## (010) Pb3S2Se surface in P2_1/m, monoclinic, film thickness 6.0 Å
HSE06 results
IP: 4.78 eV

## Cd2HgZn2Se5 in R3m, (11-20) surface, 8.3 Å film
HISS results
IP: 6.50 eV

## palladium nickel fluoride PdNiF6 in R-3, rhombohedral, (11-20) face, film thickness 9.8 Å
r²SCAN results
IP: 8.65 eV

## indium gallium selenide InGa3Se4 in Cm, monoclinic, nanosheet, 2L
LDA results
remark: doubtful
IP: 5.85 eV

## (110) ClF3PdRb2 surface in Amm2, orthorhombic, film thickness 7.1 Å
HSE06 results
IP: 6.14 eV

## (11-20) Ge4S4SnTe surface in R3m, rhombohedral, film thickness 5.8 Å
r²SCAN results
IP: 4.77 eV

## (11-20) Al4AsP2Sb surface in P3m1, trigonal, film thickness 10.0 Å
r²SCAN results
IP: 5.19 eV

## strontium magnesium phosphide SrMg2P2 in P-3m1, trigonal, (11-20) face, film thickness 8.6 Å
r²SCAN results
IP: 4.43 eV